SmAlO3 perovskite: calculated and measured properties

Density: lab: 7.161 g/cm³ (perovskite, from unit-cell volume); 7.18 g/cm³ (perovskite) | calculated: r²SCAN+rVV10 7.22 g/cm³; r²SCAN 7.17 g/cm³; GGA-PBE 6.96 g/cm³; HSE 7.18 g/cm³; PBE0 7.18 g/cm³
Static dielectric constant: lab: 20 (perovskite, ceramic, at microwave frequency); 19 | calculated: LDA 18.5; HSE 18.7; BLYP 21.3; r²SCAN0 18.1; PBE0 18.6; RPBE 21.4; r²SCAN 19.2; GGA-PBEsol 19.1; B3LYP 19.6; revPBE+D3 19.2; HSE06+D3 17.7; r²SCAN+D3 18.9; r²SCANh 18.7; GGA-PBE 20.4